Computed values

Formula & Symmetry & expt. & Theory & Result \\
\hline
HfZr₃C₂ & P3̄m1 & - & PET-OMAD-S (machine-learned potential) & shear modulus (Hill average) 31.74 GPa; Young's modulus (Hill average) 87.00 GPa; elastic constant C11 241.5 GPa; elastic constant C12 63.39 GPa; elastic constant C13 47.31 GPa; elastic constant C33 212.9 GPa \\
Ti₂Mo₂AlC₃ & P3m1 & Ti2Mo2AlC3 (P63/mmc): Young's modulus = 374.15 GPa (polycrystal, hot-pressed, 99% dense) & SevenNet-0 (machine-learned potential) & shear modulus (Hill average) 68.37 GPa; Young's modulus (Hill average) 182.2 GPa; elastic constant C11 274.7 GPa; elastic constant C12 133.3 GPa; elastic constant C13 135.6 GPa; elastic constant C33 269.3 GPa \\
MgZn₃SeSTe₂ & C2 & - & SevenNet-l3i5 (machine-learned potential) & shear modulus (Hill average) 19.58 GPa; Young's modulus (Hill average) 51.91 GPa; highest zone-centre vibration of the computed cell 310.1 cm⁻¹; energy of mixing from MgZn3Se2Te2 and MgZn3S2Te2 in the Pmm2 structure 0.634 meV/atom; Poisson's ratio (Hill average) 0.326; longitudinal speed of sound in a polycrystal 4.061 km/s \\
YNbN2 & Pnma & - & SevenNet-0 (machine-learned potential) & shear modulus (Hill average) 68.79 GPa; Young's modulus (Hill average) 182.2 GPa; Poisson's ratio (Hill average) 0.324; longitudinal speed of sound in a polycrystal 6.252 km/s; transverse speed of sound in a polycrystal 3.188 km/s; elastic Debye temperature 453.8 K \\
SnPbSi₈Ge₈C₂ & P1 & - & PET-OMat-S (machine-learned potential) & shear modulus (Hill average) 44.78 GPa; Young's modulus (Hill average) 111.7 GPa; highest zone-centre vibration of the computed cell 676.9 cm⁻¹; energy of mixing from SnSi4Ge4C and PbSi4Ge4C in the Cm structure 0.925 meV/atom; Poisson's ratio (Hill average) 0.247; longitudinal speed of sound in a polycrystal 5.347 km/s \\
Ta₂Pd₄Au₃ & C2/m & - & MACE-MPA-0 (machine-learned potential) & shear modulus (Hill average) 73.17 GPa; Young's modulus (Hill average) 195.7 GPa; Poisson's ratio (Hill average) 0.338; longitudinal speed of sound in a polycrystal 4.379 km/s; transverse speed of sound in a polycrystal 2.168 km/s; elastic Debye temperature 285.5 K \\
CaRhGa3 & I4mm & - & PET-OMat-S (machine-learned potential) & shear modulus (Hill average) 18.10 GPa; Young's modulus (Hill average) 49.80 GPa; elastic constant C11 83.80 GPa; elastic constant C12 45.66 GPa; elastic constant C13 62.75 GPa; elastic constant C33 107.6 GPa \\
Sc₂SnO₂ & I4/mmm & - & MACE-MPA-0 (machine-learned potential) & shear modulus (Hill average) 31.48 GPa; Young's modulus (Hill average) 81.26 GPa; elastic constant C11 134.1 GPa; elastic constant C12 43.65 GPa; elastic constant C13 31.95 GPa; elastic constant C33 105.6 GPa \\